Simulation summary

Q: What does PBEsol give for Fe7Co [Immm] ((001) in-plane biaxial strain of +1%, no out-of-plane cell relaxation)?
A: The average distance from each atom to its closest neighbor is 2.427 Å, the shortest Fe–X distance (X in the first shell) is 2.425 Å and the maximum first-shell Fe–neighbour separation r_max is 2.445 Å.